Calculations on Na4AgCl5 in R-3m with HSE06 yield a lowest zone-centre optic mode frequency (negative when imaginary) of 42.62 cm^-1.
With PBEsol, we obtain for Cd3Mn2SeTe4 in I-4m2 (constrained to the Cd3Zn2SeTe4 lattice) a lowest zone-centre optic mode frequency (negative when imaginary) of 26.10 cm^-1.
With r²SCAN, we obtain for Ca2MnO3 in P-3m1 a lowest zone-centre optic mode frequency (negative when imaginary) of 106.5 cm^-1.
With PBEsol, we obtain for lithium cyanide (LiCN) in Pnma (remark: doubtful: two programs disagree under PBEsol) a lowest zone-centre optic mode frequency (negative when imaginary) of 52.61 cm^-1.
Calculations on KGeSb in P3m1 with PBEsol yield a lowest zone-centre optic mode frequency (negative when imaginary) of 87.34 cm^-1.
With PBEsol, we obtain for In4AlP2As3 in R3m a lowest zone-centre optic mode frequency (negative when imaginary) of 33.16 cm^-1, a mean κ_lat (T = 300 K) of 18.52 W m⁻¹ K⁻¹, a basal-plane (⊥ c) lattice thermal conductivity at room temperature of 20.79 W m⁻¹ K⁻¹ and an average κ_L at room temperature (isotopically pure) of 18.56 W m⁻¹ K⁻¹.
With PBEsol, we obtain for TiWCrC3 in P3m1 (constrained to the TiWTaC3 lattice) a lowest zone-centre optic mode frequency (negative when imaginary) of 66.56 cm^-1.
With r²SCAN, we obtain for CuHg2AlS4 in I-42m (on the lattice of CuHg2AlSe4) a lowest zone-centre optic mode frequency (negative when imaginary) of 30.91 cm^-1.
With PBEsol, we obtain for YRu2Ga2C in P4/mmm a lowest zone-centre optic mode frequency (negative when imaginary) of 103.0 cm^-1.
Calculations on AgGaTe2O8 in C2/m (constrained to the AgInTe2O8 lattice) with HSE06 yield a lowest zone-centre optic mode frequency (negative when imaginary) of 29.19 cm^-1.
With PBEsol, we obtain for sodium nickel oxide (NaNiO2) in P21/c a lowest zone-centre optic mode frequency (negative when imaginary) of 143.5 cm^-1.
With PBEsol, we obtain for SrBi2S4 in Cmcm a lowest zone-centre optic mode frequency (negative when imaginary) of -49.05 cm^-1.
Calculations on In2GaAs3 in I-4m2 with r²SCAN yield a lowest zone-centre optic mode frequency (negative when imaginary) of 52.77 cm^-1, a mean κ_lat (T = 300 K) of 17.08 W m⁻¹ K⁻¹, a basal-plane (⊥ c) lattice thermal conductivity at room temperature of 18.29 W m⁻¹ K⁻¹, a phonon thermal conductivity along the c-axis at room temperature of 14.65 W m⁻¹ K⁻¹ and an average κ_L at room temperature (isotopically pure) of 17.14 W m⁻¹ K⁻¹.
With PBEsol, we obtain for Hf2TiVN2 in Pm a lowest zone-centre optic mode frequency (negative when imaginary) of 91.71 cm^-1, a λ of 0.299 and an electron mean free path at room temperature of 4.932 nm.
Calculations on zinc indium selenide (ZnIn2Se4) in P-42m with r²SCAN yield a lowest zone-centre optic mode frequency (negative when imaginary) of 55.67 cm^-1, a mean κ_lat (T = 300 K) of 6.359 W m⁻¹ K⁻¹, a basal-plane (⊥ c) lattice thermal conductivity at room temperature of 6.465 W m⁻¹ K⁻¹, a phonon thermal conductivity along the c-axis at room temperature of 6.147 W m⁻¹ K⁻¹ and an average κ_L at room temperature (isotopically pure) of 6.506 W m⁻¹ K⁻¹.
With PBEsol, we obtain for Ba2Ge3Sn in Pmm2 a lowest zone-centre optic mode frequency (negative when imaginary) of -28.78 cm^-1.
Calculations on TiPtPd2 in P4/mmm with MACE-MPA-0 (machine-learned potential) yield a lowest zone-centre optic mode frequency (negative when imaginary) of 127.9 cm^-1.
Calculations on Cu2GaAlSe4 in I-4 (+5.4% shear deformation between [110] and [001]) with HSE06 yield a lowest zone-centre optic mode frequency (negative when imaginary) of 63.42 cm^-1.
Calculations on InAl2PAs2 in P3m1 ([0001] axis strained uniaxially by +1%) with PBEsol yield a lowest zone-centre optic mode frequency (negative when imaginary) of 47.90 cm^-1, a mean κ_lat (T = 300 K) of 17.54 W m⁻¹ K⁻¹, a basal-plane (⊥ c) lattice thermal conductivity at room temperature of 20.42 W m⁻¹ K⁻¹, a phonon thermal conductivity along the c-axis at room temperature of 11.77 W m⁻¹ K⁻¹ and an average κ_L at room temperature (isotopically pure) of 17.55 W m⁻¹ K⁻¹.
Calculations on Hg2Cd2Se3Te in Pm (-1.5% biaxial strain in the (100) plane) with PBEsol yield a lowest zone-centre optic mode frequency (negative when imaginary) of 19.15 cm^-1.
With EAM (force field), we obtain for Pt3Pd2 in P-3m1 a lowest zone-centre optic mode frequency (negative when imaginary) of 41.16 cm^-1.
With MACE-MPA-0 (machine-learned potential), we obtain for YZrP2 in P4/mmm a lowest zone-centre optic mode frequency (negative when imaginary) of 100.7 cm^-1.
With LDA, we obtain for InAlBi2 in Pmmn a lowest zone-centre optic mode frequency (negative when imaginary) of 13.55 cm^-1.
With SevenNet-l3i5 (machine-learned potential), we obtain for HfMo2SiC4 in P3m1 (remark: doubtful: it relaxed to a cell whose proportions differ from the given one's by over 8%) a lowest zone-centre optic mode frequency (negative when imaginary) of 37.03 cm^-1.
Calculations on Si3GeSn2 in I-4m2 (+3% biaxial strain in the (001) plane) with r²SCAN yield a lowest zone-centre optic mode frequency (negative when imaginary) of 71.62 cm^-1, a mean κ_lat (T = 300 K) of 47.38 W m⁻¹ K⁻¹, a basal-plane (⊥ c) lattice thermal conductivity at room temperature of 53.34 W m⁻¹ K⁻¹ and an average κ_L at room temperature (isotopically pure) of 63.13 W m⁻¹ K⁻¹.
With HSE06, we obtain for Ta5V in Cmmm ((010) biaxial strain, ε = +2.25%) a lowest zone-centre optic mode frequency (negative when imaginary) of 69.27 cm^-1.
With HSE06, we obtain for GdIr2Ga2 in I4/mmm ([001] axis strained uniaxially by +2%) a lowest zone-centre optic mode frequency (negative when imaginary) of 71.87 cm^-1.
With PBEsol, we obtain for V2Pd8NiRu in C2/m (+0.8% uniaxial strain along [010]) a lowest zone-centre optic mode frequency (negative when imaginary) of -58.41 cm^-1.
With PET-OMAD-S (machine-learned potential), we obtain for In2SnSe in I-42d a lowest zone-centre optic mode frequency (negative when imaginary) of 31.53 cm^-1, a mean κ_lat (T = 300 K) of 2.608 W m⁻¹ K⁻¹, a basal-plane (⊥ c) lattice thermal conductivity at room temperature of 2.702 W m⁻¹ K⁻¹, a phonon thermal conductivity along the c-axis at room temperature of 2.421 W m⁻¹ K⁻¹ and an average κ_L at room temperature (isotopically pure) of 2.624 W m⁻¹ K⁻¹.
With PBEsol, we obtain for Mg3SSe2 in Immm (at 2.5 GPa) a lowest zone-centre optic mode frequency (negative when imaginary) of 112.5 cm^-1, a mean κ_lat (T = 300 K) of 8.951 W m⁻¹ K⁻¹ and an average κ_L at room temperature (isotopically pure) of 9.167 W m⁻¹ K⁻¹.
With PET-OMat-S (machine-learned potential), we obtain for BeMg3STe3 in R3m a lowest zone-centre optic mode frequency (negative when imaginary) of 58.31 cm^-1.
With PBEsol, we obtain for La2CuAl in Pmm2 a lowest zone-centre optic mode frequency (negative when imaginary) of 62.45 cm^-1.